With DFT-r2SCAN, we obtain for Ni2IrZn3 [P-3m1] a Fermi-level DOS including spin-orbit effects of 0.22 per eV per atom and an E_coh (SOC) of 3.56 eV/atom.